HSE06 on r²SCAN geometries run on amorphous InGaZnO₄ (a-InGaZnO₄), In atom (bonded to 5 O at 2.09 to 2.41 Å), defect-free quenched configuration #6 (remark: such values missed their lab check, which had only other elements; a learned potential made the glass) finished: ¹¹⁵In quadrupolar coupling constant C_Q = -252 MHz